HISS run on near-interface V_Ge at SiO2/relaxed Si0.25Ge0.75(001), interface 2, 4.7 Å into the Si0.25Ge0.75, site coordinated by 3 Ge and 1 Si, Fermi level at the valence-band maximum of Si0.25Ge0.75, relative to Ge (remark: one site in one model; includes a wider rearrangement of the stack; not converged with the cell's size; a broken-symmetry spin state; not checked against measurements) finished: E^f (q = -2) = 4.97 eV
HSE06 on r2SCAN geometries run on non-crystalline In2O3, metal atom (of those within 4 Å) whose 1s level changes most at interstitial H (charge +1) (remark: such values missed their lab check, which had only other elements; a learned potential made the glass; some sites aren't minima in HSE06; some sites include a lasting rearrangement of the glass) finished: mean absolute ¹¹⁵In NQCC (C_Q) for 29 sites occupied by In = 221 MHz, smallest ¹¹⁵In NMR quadrupolar coupling magnitude C_Q among 29 sites where the atom in question is indium = 84 MHz, upper end of the range of ¹¹⁵In C_Q magnitudes at 29 indium sites = 329 MHz, standard deviation (1σ) of the magnitude of the ¹¹⁵In quadrupolar coupling constant C_Q over 29 In sites = 58 MHz, mean abs(C_Q) of ¹¹⁵In bonded to 5 O (13 sites) = 237 MHz, mean abs(C_Q) of ¹¹⁵In bonded to 6 O (14 sites) = 203 MHz
ωB97X-D3(BJ) run on gas-phase reaction of InCl3 with (CH3)2NNH2 to form In(CH3N(CH3)NH)Cl2 by proton transfer and HCl elimination finished: r(In–N) for the bond formed in the first product = 2.03 Å, In–N Mayer bond order in the first product (new bond) = 1.10, first product's Hirshfeld charge on indium = 0.62 e, r_H–Cl (new bond in product 2) = 1.28 Å, BO_Mayer(H–Cl) of the new bond in product 2 = 0.99
binary-encounter-Bethe (BEB) theory on G0W0 levels//ωB97X-D3(BJ) run on gaseous NbCl4(NHtBu), name: (tert-butylamido)tetrachloroniobium (remark: not checked against measurements) finished: total electron-impact ionization cross section at 100 eV = 31.0 Å², total electron-impact ionization cross section at 200 eV = 24.2 Å², total electron-impact ionization cross section at 500 eV = 14.0 Å², total electron-impact ionization cross section at 1000 eV = 8.44 Å²